Computed values

According to AM05, a neutral Fe vacancy (next to 8 Fe) in Fe3Si (Fm-3m) (32-atom cell) has a DOS near E_F (about ±0.4 eV) of 1.004 states/eV per atom, a near-E_F spin polarization of 14.43 %, a net spin magnetic moment per cell of 29.95 μ_B and a largest local spin magnetic moment μ_spin of 2.456 μ_B.